First-principles data

According to LC-ωPBE + transition-state theory with a kT/h prefactor, an undercoordinated Ge atom (three bonds to Si, one dangling bond) near the boundary between SiO2 and the (001) surface of relaxed Si0.75Ge0.25 (0.5 Å into the Si0.75Ge0.25 from interface 2, total charge 0, reaction: Ge• + HF → Ge-F + H) (remark: one path at one site in one model; not checked against measurements) has a log₁₀ of the forward reaction rate (s⁻¹) including zero-point energy at 125 °C of -11.9, a log₁₀ of the forward reaction rate (s⁻¹) including zero-point energy at 400 °C of -1.5, a log10(k_rev/s⁻¹) with zero-point energy correction at 125 °C of 3.4 and a log10(k_rev/s⁻¹) with zero-point energy correction at 400 °C of 7.5.